| crystal | space group | system | functional | result |
|---|---|---|---|---|
| gold (Au) | Fm-3m | Cr on Au's site at the 1/2⟨110⟩ 60° dislocation, dislocation with b = 1/2⟨110⟩ lying along ⟨110⟩ in the (111) slip plane, defect–image distance 8.7 Å along the line | DFT (PBEsol) | distance from Cr to its nearest atom (in the bulk) 2.85 Å; Löwdin charge of Cr (in the bulk) 0.32 e; Hirshfeld moment of Cr (in the bulk) 3.53 μB |
| tantalum (Ta) | Im-3m | Cr on Ta's site at the 1/2⟨111⟩ edge dislocation, dislocation with b = 1/2⟨111⟩ lying along ⟨112⟩ in the (110) slip plane, defect–image distance 8.0 Å along the line | DFT (PBEsol) | distance from Cr to its nearest atom (in the bulk) 2.75 Å; Löwdin charge of Cr (in the bulk) 0.34 e |